DFT results

Q: What does HSE06-D3(BJ)//r2SCAN+rVV10 give for the reaction H2O → OH* + H* (dissociative adsorption) on SiO<sub>2</sub>(0001) (α-quartz, bare, siloxane termination) (A<sub>cell</sub> = 1.44 nm²) (remark: r2SCAN+rVV10 missed its lab check on barriers; may be largely strain; the products lie above the transition state; the saddle covers only part of the step)?
A: The activation barrier (from the adsorbed state) is 1.65 eV and the transition-state energy (relative to the separated reactants) is 1.47 eV.

Q: What does r2SCAN+rVV10 give for the reaction GeH4(g) → GeH3* + H* (dissociative adsorption) at the two atoms of one dimer (bare Ge and bare Ge) on clean Si(001)-2x1 (in-plane supercell area 2.36 nm²) (remark: this method missed its lab check on barriers)?
A: The activation barrier (from the adsorbed state) is 0.60 eV, the transition-state energy (relative to the separated reactants) is 0.15 eV, the reverse barrier is 1.93 eV and the overall barrier (largest rise from any state to a later one) is 0.60 eV.